DFT results

r2SCAN+D3(BJ) predicts that Sb6S4Te5 (space group Cm) has an a-axis lattice constant of 20.29 Å, a unit cell dimension b of 4.115 Å, a c-axis length of 13.41 Å, a mass density of 5.676 g/cm^3, a ⟨d_NN⟩ of 2.795 Å and an angle β between the conventional lattice vectors a and c of 128.6 °.
r²SCAN predicts that the neutral point defect P_Ga (site 1 of 3) in In4Ga3P3As4 (space group Cm) (42-atom cell) has a total spin moment per cell of 0.000 Bohr magnetons and a largest single-site spin moment (m_max) of 0.000 Bohr magnetons.
HISS predicts that the VNbO4 (001) surface (space group C2/m) (6.2 Å film) has a net magnetization of 0.3 μB per atom.
HSE03 predicts that the Ti2IrGe2 (100) surface (space group P4/mnc) (6.4 Å film) has a DOS within ~0.2 eV of E_F of 0.401 states/eV per atom.